First-principles data

compound  symmetry  system  method  result
orthorhombic perovskite BaTiO3  -  -2.4% biaxial strain in the (001) plane  PET-MAD-S 1.6 (machine-learned potential)  energy relative to the unstrained cell 16.42 meV/atom; mean in-plane stress, positive in tension -8.836 GPa
tetragonal Ca2TiGeN4  I-4  -1% biaxial strain in the (001) plane  DFT (PBEsol)  electron effective mass 0.99 m_e